Computed values

DFT-LDA run on cubic MgZrIrTl in F-43m finished: elastic constant C44 = 84.32 GPa, Poisson's ratio (Hill average) = 0.386